crystal  symmetry  theory  lowest Γ-point phonon frequency excluding acoustic modes (imaginary reported as negative) [cm-1]
C₂F₆Hg₂O₆S₂  P-1  SevenNet-0+D3(BJ) (machine-learned potential)  24.88